Simulation summary

crystal	space group	system	functional	remark	result	experiment
ScAl$_4$InN$_6$	C2/m	-	GGA-PBEsol	-	direction-averaged hole mass m$_h$ (harmonic mean) 0.474 m_0; Sc$_5$InN$_6$–Al$_5$InN$_6$ mixing energy (C2/m endmembers as reference) 30.56 meV atom⁻¹	-
Ga$_4$Al$_2$AsP$_5$	P1	-	r²SCAN	-	direction-averaged hole mass m$_h$ (harmonic mean) 0.323 m_0; Ga$_2$AlP$_3$–Ga$_2$AlAs$_3$ mixing energy (Cc endmembers as reference) 4.818 meV atom⁻¹	-
ZnPS$_3$	C2/m	isolated sheet, 1L	rev-vdW-DF2	-	direction-averaged hole mass m$_h$ (harmonic mean) 0.495 m_0	-
SnGeSi$_2$O$_8$	P1	-	GGA-PBEsol	doubtful	direction-averaged hole mass m$_h$ (harmonic mean) 3.339 m_0	-
InGaSe2	P63mc	sheet, 1 layer	optB88-vdW	doubtful	direction-averaged hole mass m$_h$ (harmonic mean) 3.111 m_0	-
ordered Cs$_{0.75}$Rb$_{0.25}$Cl	Im$\bar{3}$m	-	vdW-DF-cx	-	direction-averaged hole mass m$_h$ (harmonic mean) 1.259 m_0; Voigt–Reuss–Hill shear modulus 13.68 GPa; E$_{Hill}$ 34.40 GPa; max. Γ phonon freq. (computed cell) 140.1 1/cm; RbCl–CsCl mixing energy (Pm$\bar{3}$m endmembers as reference) 7.110 meV atom⁻¹; ν (Hill average) 0.257	-
SnGeSSe	Pmc21	sheet, 1 layer	DFT-LDA	-	direction-averaged hole mass m$_h$ (harmonic mean) 0.343 m_0	-
ZrNBr	Pmmn	-	DFT-LDA	-	direction-averaged hole mass m$_h$ (harmonic mean) 0.671 m_0	-
NaBiSO	I4$_1$md	-	mBJ	-	direction-averaged hole mass m$_h$ (harmonic mean) 0.367 m_0	-
Cd3MgZn4S5Se3	Cm	-	GGA-PBE	-	direction-averaged hole mass m$_h$ (harmonic mean) 0.403 m_0; Cd$_3$Zn$_5$S$_5$Se$_3$–Cd$_3$Mg$_5$S$_5$Se$_3$ mixing energy (Cm endmembers as reference) 6.192 meV atom⁻¹	-
CaPbS$_2$	R$\bar{3}$m	-	GGA-PBEsol	-	direction-averaged hole mass m$_h$ (harmonic mean) 0.311 m_0	-
monoclinic InSe	-	-	PBE+D3	-	direction-averaged hole mass m$_h$ (harmonic mean) 0.286 m_0	InSe (hexagonal): hole mass 0.5 m_e (in the basal plane)